First-principles data

According to GAM, PdTl2F3Br in Amm2, #38 (remark: doubtful: it relaxed to a cell whose proportions differ from the given one's by over 8%) has a formation energy of -1.48 eV per atom.

At the OFR2 level, NiRh2MgC in P4/mmm, #123 shows a formation energy of -0.26 eV per atom.

At the AM05 level, Pt5Os in Cmmm, #65 shows a formation energy of 0.08 eV per atom.

At the MS-B86bl level, Pt3CoSi8 in Pm-3m, #221 shows a formation energy of -0.44 eV per atom.

According to BLYP, Ti4CdC2P in P-6m2 has a formation energy of -0.80 eV per atom.

At the MACE-MPA-0 (machine-learned potential) level, GaInTi6 in P-6m2, #187 shows a formation energy of -0.22 eV per atom.

At the GGA-PBEsol level, MoW4Ta in P-3m1, #164 shows a formation energy of -0.08 eV per atom.

According to PET-OMAD-S (machine-learned potential), Cd7S2Se2Te3 in C2/m, #12 has a formation energy of -0.38 eV per atom.